{"formula": "diamond-structure Si (Fd-3m) in which Ge replaces 0.463% of the atoms (N_Ge = 2.3×10²⁰ cm⁻³)", "case": "non-SOC calculation, ordered array of neutral impurities, host at its undoped r2SCAN lattice constants", "xc": "TASK on r2SCAN geometries", "remark": "not checked against measurements; the relaxation didn't fully converge", "electron–dopant scattering potential (rms matrix element × cell volume) for states 0.39 Å⁻¹ apart and 0.00 eV from the band edge [eV Å³]": 15}
{"formula": "a-In-Ga-Zn-O (In:Ga:Zn = 2:1:3) containing an H_i defect", "case": "mean over O[2In+1Ga] environments", "xc": "DFT (r2SCAN)", "remark": "a learned potential made the glass; not checked against measurements", "ΔE vs the average O site for the +1 charge state [eV]": -0.10}
{"formula": "additional sodium atom in the amorphous MgSiO3 matrix", "case": "charge q = +1, average of all cells", "xc": "RPA on r2SCAN's orbitals", "remark": "not checked against measurements; a learned potential made the glass; from 1 of 2 cells", "change from r2SCAN in the barrier to migrate 10 Å from the lowest site [eV]": -0.04}
{"formula": "H_i in low-density a-InGaZnO4 (ρ = 5.53 g/cm³)", "case": "mean across sites", "xc": "HSE06 (relaxed in HSE06)", "remark": "a learned potential made the glass; not checked against measurements; only 11 of 32 sites gave a value; in r2SCAN it would probably ionise first at some sites; a larger cell would probably lower r2SCAN's barrier at some sites", "lowest elementary-step barrier for H leaving a metal to become a hydroxyl, charge -1 [eV]": 1.09}
{"formula": "baddeleyite (zirconia)", "case": "Ni substituting for Zr, ground-state structure at each charge state q", "xc": "DD-r2SCAN", "remark": "the supercell may bias an open shell's anisotropy; not checked against measurements", "sensitivity of the defect formation energy to biaxial tensile strain in the (001) plane, charge state -1, electron chemical potential at the VBM [meV/%]": 73, "formation energy strain slope, uniaxial tension ∥ [100], q = -1, E_F − E_VBM = 0 [meV/%]": -33}
{"formula": "polar orthorhombic (Pca21) HfO2 with uncompensated vacancies on 3.12% of the O sites", "case": "(001) film at 0% biaxial strain, Hf32O62 cell, uniform polarization reversal with oxygen crossing the cation planes, through Pbcm", "xc": "r2SCAN+rVV10", "remark": "this method missed its lab check; real films switch at far lower fields", "forward intrinsic coercive field (maximum-slope estimate from the switching path) [MV/cm]": 16.2, "intrinsic E_c from the steepest slope of the path (backward) [MV/cm]": 16.2}
{"formula": "zinc-blende Si0.5Ge0.5", "sg": "F-43m", "case": "Mn substituting for Si, atomically ordered alloy, net magnetization 3 μB/cell (q = 0), 4 μB/cell (q = -1)", "xc": "DD-r2SCAN", "remark": "may be a broken-symmetry spin state; other motions may carry the capture; such barriers missed their lab check, and real ones can be far lower", "E_b (Marcus), hole capture, q = -1 [eV]": 0.40}
{"formula": "the aqueous oxidation of the Ge-Si bond of GeH2(SiH3)-SiH3 (a cluster model of SiGe) by H2O2 with F⁻", "case": "3 further explicit waters, etchant at 1 mol/L, its parts already together, multistep oxidation", "xc": "LC-ωPBE-D3(BJ)/SMD//B3LYP-D4", "remark": "this method missed its lab check", "Gibbs energy of the fourth transition state relative to the separated reactants (Ge-O forms, O-O breaks and H transfer, 25 °C) [kJ/mol]": 136.4, "G_rel of the product complex (25 °C, reference: infinitely separated reactants) [kJ/mol]": -384.1}